| formula | space group | case | functional | remark | result |
|---|---|---|---|---|---|
| diamond-cubic Ge | - | N-Sn pair (N_{Ge}–Sn_{Ge}), overall spin moment 1 μB when the defect charge is 0, 0 μB when it is -1 | HSE06 | one vibration describes it poorly; such values missed their lab check | 1D effective phonon energy ħΩ, charge 0, 0/-1 CCD 23 meV; electron–phonon coupling strength (Huang–Rhys factor) in charge state -1, from the geometry of charge state 0 10; 1D effective phonon energy ħΩ, charge -1, 0/-1 CCD 15 meV |
| amorphous indium zinc oxide with an atomic In:Zn ratio of 1:5 | - | Zn atom (bonded to 4 O; 2.35 Å from the defect) at an O vacancy holding two H (charge +2; as one H on metal and a hydroxyl; the missing O was bonded to 4 Zn; nearest metals Zn at 1.9 Å, Zn at 2.0 Å, Zn at 2.2 Å, Zn at 2.4 Å and Zn at 2.7 Å) | r²SCAN | not checked against measurements; a learned potential made the glass; without the cell's charged background, about 0.2 eV higher per unit of positive charge; with the core hole its sign may differ | initial-state contribution to the Zn 1s binding energy shift from the average over Zn atoms in the defect-free film 0.36 eV; ΔEB(Zn 1s, initial state) with respect to the same site in the defect-free cell 0.43 eV |
| the reaction H2* → 2 H* on Rh(111) precovered with 2.5 (MeCp) per nm² | - | 1.57 nm² cell | rev-vdW-DF2 | not checked against measurements; an adsorbed state may be short-lived; only a state on top of the layer, and a chemisorbed one may have been missed; it may split as it lands | ΔrE for separately adsorbed species -0.76 eV |
| HfSiO4 | I41/amd | Co incorporated on the Hf sublattice (Co_{Hf}), q = -2, S = 3/2, approximate Cs symmetry | HSE06 | - | summed spin population Σρ(Co) 2.81 electrons; summed spin population Σρ(Hf) 0.00 electrons; summed spin population Σρ(O) 0.18 electrons; summed spin population Σρ(Si) 0.01 electrons |
| amorphous indium gallium oxide with an atomic In:Ga ratio of 1:1 | - | O atom (bonded to 3 Ga; 3.40 Å from the defect) at interstitial H (charge +1; as a hydroxyl; nearest metals Ga at 2.4 Å, Ga at 2.7 Å, In at 2.8 Å, In at 2.8 Å and In at 2.8 Å) | HSE06 on r2SCAN geometries | such values missed their lab check; a learned potential made the glass | oxygen-17 quadrupolar coupling C_Q 6.23 MHz |
| gas-phase reaction Ir(Me-amd)(CO) + CH4 → IrH(Me-amd)(CH3)(CO) | - | Me-amd: N,N'-dimethylacetamidinate | r2SCAN-D4//ωB97X-D3(BJ) | the same calculation in ωB97M-V missed its lab check on transition metals' reaction enthalpies | H(products) − H(reactants) at 298 K -104.3 kJ mol⁻¹ |
| amorphous multicomponent oxide with In, Ga and Zn cations in a mole ratio of 2:1:1 | - | O atom (bonded to 2 In, 1 Ga and 1 Zn; 2.60 Å from the defect) at an O vacancy holding one H (charge -1; as H on metal; the missing O was bonded to 1 In, 1 Ga and 1 Zn; nearest metals Ga at 1.5 Å, In at 1.8 Å, Zn at 2.1 Å, In at 3.6 Å and In at 3.6 Å) | LAK on r2SCAN geometries | such values missed their lab check; a learned potential made the glass; it may ionize in a larger cell; metals trap two of the electrons, and in HSE06 such forms are almost never as stable as charge +1 | oxygen-17 quadrupolar coupling C_Q 3.21 MHz |
| gas-phase protolysis TaH3Cp2 + N2H4 → TaH2(NH2NH)Cp2 + H2 | - | - | transition-state theory with Eckart tunneling on PBE0-D3(BJ)//ωB97X-D3(BJ) | the same calculation in ωB97M-V missed its lab check on rates; part of the path wasn't followed, so the barrier may be higher | log10 k at 100 °C (high-pressure limit, k in cm³ molecule⁻¹ s⁻¹) -40.8; log10 k at 200 °C (high-pressure limit, k in cm³ molecule⁻¹ s⁻¹) -35.2; log10 k at 300 °C (high-pressure limit, k in cm³ molecule⁻¹ s⁻¹) -31.5; log10 k at 400 °C (high-pressure limit, k in cm³ molecule⁻¹ s⁻¹) -28.9 |
| HfO2 on (001) germanium | - | Ge atom (bonded to 1 O at 1.86 Å, 1 Cl at 2.11 Å and 2 Ge at 2.45 to 2.49 Å; bonded to the added Cl; 0.8 Å into the Ge from the interface) at a Ge dangling bond (backed by two Ge and one O) with added Cl (charge 0; 0.1 Å into the amorphous HfO2 from the interface) in a stack | PBEsol ΔSCF on HSE06 geometries | atoms' shifts narrowly missed their lab check; one small model of the interface | EB(Ge 2p, with defect) − EB(Ge 2p, same atom without defect) 0.29 eV; Ge 2p binding-energy shift excluding final-state screening, vs. the same atom with no defect 0.29 eV; final-state component of the Ge 2p CLS vs. the same atom in the defect-free cell 0.00 eV |
| gas-phase abstraction Ti(CH3)2Cp2 + NH2 → Ti(CH2)(CH3)Cp2 + NH3 | - | - | ωB97X-D3(BJ) | - | molar activation entropy from infinitely separated reactants along the doublet reaction path at 1 bar and 298 K -140.9 J/(mol K); vibrational zero-point component of Δ‡H on the doublet PES referenced to the separated reactants -0.2 kJ mol⁻¹ |
| InGaZnO4 (R3m) with Pb on 6.25% of the Zn sites (7.7×10²⁰ cm⁻³) | - | crystal with Ga and Zn in separate layers, periodic array of neutral dopants, at the undoped r2SCAN lattice, site symmetry m, no spin-orbit coupling | LAK on r2SCAN geometries | not checked against measurements | relative conduction band velocity at EF assuming one electron per dopant (doped over undoped, with the dopant-array band-folding correction) 0.89; unfolded conduction-band spectral weight at the Fermi level expected for one electron per dopant 89 %; Pb contribution to the conduction band at the energy reached by filling it with one electron per dopant 1.9 %; replaced-atom character of the undoped conduction band at the energy corresponding to a filling of one electron per dopant 0.5 % |
| surface reaction ZrI4* + AlCl2* → AlCl2I* + ZrI3* on Al-terminated D0_23-ZrAl3(110) | - | - | optB88-vdW//rev-vdW-DF2 | the same calculation in rev-vdW-DF2 missed its lab check | energy barrier measured from the isolated adsorbed reactants 0.38 eV |